DFT results

Q: What does r²SCAN give for an O atom (bonded to 3 Ga; 2.48 Å from the defect) at interstitial H (charge -1; as a hydroxyl; nearest metals Ga at 2.4 Å, In at 2.5 Å, In at 2.8 Å, In at 3.2 Å and Zn at 3.3 Å) in amorphous InGaZnO4 (cooled at 3 K/ps) (remark: such values missed their lab check; a learned potential made the glass; it may ionize in a larger cell; metals trap two of the electrons, and in HSE06 such forms are almost never as stable as charge +1; includes a lasting rearrangement of the glass)?
A: The quadrupole coupling C_Q of ¹⁷O is 5.61 MHz and the field-gradient asymmetry η is 0.36.